We ran PBEsol on Co₃NiSi₈ (space group Cmmm) (-4.5% biaxial strain parallel to (001), zero out-of-plane strain) and found that its density of electronic states g(E) within roughly 0.4 eV on either side of the Fermi level is 0.243 states/eV per atom and its average in-plane stress (tensile positive) is -25.25 GPa.

When Au₂CuIn₃Sn₆ (space group Cm) is calculated with vdW-DF-cx, the density of electronic states g(E) within roughly 0.4 eV on either side of the Fermi level is 0.430 states/eV per atom.

We ran GFN1-xTB (tight binding) on SnGeSi₅C₅ (space group Cm) (+2% biaxial strain parallel to (001)) and found that its density of electronic states g(E) within roughly 0.4 eV on either side of the Fermi level is 0.189 states/eV per atom.

We ran PBEsol on ZrNbP (space group Pnma) (-2.4% biaxial strain parallel to (001)) and found that its density of electronic states g(E) within roughly 0.4 eV on either side of the Fermi level is 0.427 states/eV per atom, its strain energy is 25.30 meV per atom and its average in-plane stress (tensile positive) is -10.37 GPa.